[MACE-MPA-0 (machine-learned potential)] CsS₂O₆ (No. 166) (remark: without LO-TO splitting): highest optical phonon frequency at Γ = 714 1/cm
[WC] CdZn₂P₂ (No. 111), at 10 gigapascals: calculated band gap = 0.00 eV
[PBE+D3(BJ)] WMo3S8 (Imm2): maximum distance from Mo to its first-shell neighbors = 2.407 Å
[MACE-MPA-0 (machine-learned potential)] Fe₂IrNi₂ (No. 166) (remark: not the ground state; without LO-TO splitting): highest optical phonon frequency at Γ = 253 1/cm